DFT results

Within rev-vdW-DF2, Ru(chd)(CO)3 adsorbed on Al/Ru-terminated RuAl(110) (chd: 1,3-cyclohexadiene) is found to have a longest C-C bond length in the adsorbate of 1.54 angstrom and a d$_{max}$(C-O) within the adsorbate of 1.25 angstrom.
Within DFT-HSE06, the $\mathrm{F_{O}}$-$\mathrm{Zr_{Hf}}$ associate in monoclinic HfO$_{2}$ (charge 0, spin 1/2, on the O site with 3 Hf at a mean 2.08 Å, about C1 symmetry, nucleus: F with 2 Hf at 2.10 to 2.25 Å and 1 Zr at 2.22 Å, part of the defect, 2.22 Å from the atom with the most spin) (remark: in a test radical the isotropic part was over 25% off the all-electron value) is found to have a principal value of A(¹⁹F) with the smallest magnitude of -10.9 MHz, a ¹⁹F principal hyperfine coupling constant (intermediate in magnitude) of -13.0 MHz, a principal value of A(¹⁹F) with the largest magnitude of 66.8 MHz and a core-electron contribution A$_{1c}$ to the ¹⁹F Fermi contact term of -13.9 MHz.
A surface Co atom (bonded to 9 Co, and to As of the adsorbate; 0.1 Å above the adsorbate-free surface's top heavy atom) beside intact adsorbed AsH3 on uncovered (0001) face of cobalt (coverage 1.19 per nm²) was studied in r2SCAN+rVV10 (remark: at best metastable, as a reacted form is lower), where its smallest bond length d(Co–Co) equals 2.46 angstrom, its longest Co–Co bond equals 2.48 angstrom and its d(Co–As_ads) equals 2.31 angstrom.
An O atom (bonded to 1 Ga and 2 Zn; 2.78 Å from the defect) at interstitial H (charge -1; as H on metal; nearest metals Zn at 1.7 Å, Zn at 1.8 Å, Zn at 2.3 Å, Zn at 2.4 Å and Zn at 2.7 Å) in amorphous oxide of Ga and Zn in the atomic ratio 1:1 was studied in DFT-r2SCAN (remark: not checked against measurements; a learned potential made the glass; usually not the lowest form at this charge; includes a lasting rearrangement of the glass; without the cell's charged background, about 0.2 eV higher per unit of positive charge; with the core hole its sign may differ), where its initial-state ΔBE(O 1s) vs. the O mean in the defect-free film equals -0.39 eV and its O 1s binding energy shift in the initial-state approximation, relative to the same atom without the defect equals 0.03 eV.
An O atom (bonded to 2 In and 1 Ga; 3.15 Å from the defect) at an O vacancy (charge 0; the missing O was bonded to 3 In and 1 Ga; nearest metals In at 1.9 Å, In at 2.1 Å, In at 2.4 Å, Ga at 2.4 Å and Ga at 3.7 Å) in a-InGaZnO (In:Ga:Zn = 3:2:1) was studied in HSE06 on r2SCAN geometries (remark: such values missed their lab check; a learned potential made the glass; it may ionize in a larger cell), where its C_Q(¹⁷O) equals 5.19 MHz.
V migration by the interstitial mechanism in Ta2C (P-3m1) was studied in DFT-r2SCAN, where its q$_{Bader}$(V) at the transition state equals 0.29 e, its V magnetic moment at the saddle point equals 0 Bohr magnetons, its saddle-point relaxation volume equals 19.3 Å3, its shortest V-C interatomic distance at the saddle point equals 1.90 angstrom and its shortest V-Ta interatomic distance at the saddle point equals 2.12 angstrom.
the reaction Ni(CH2CHCH2)(Cp)* → Ni(CH2CHCH2)* + (Cp)* on Ni/Si-terminated NiSi(111) precovered with 3.5 CH3 per nm² (1.16 nm² cell) was studied in rev-vdW-DF2 (remark: this method missed its lab check on clean surfaces' barriers; the layer rearranges into a higher form than its reference, and a lower one may exist; the barrier may be far too high, as the path may not begin at the reactant's lowest pose), where its E$_{a}$ from the adsorbed reactant equals 0.67 eV.
Within rev-vdW-DF2//r2SCAN+rVV10, α-quartz SiO2(10-10) with 7.6 vicinal silanols per nm², after replacing 7.6 OH per nm² by F (1.31 nm² cell) is found to have a surface-modification-induced change in vacuum level relative to the electrostatic potential at the slab center of 0.86 eV.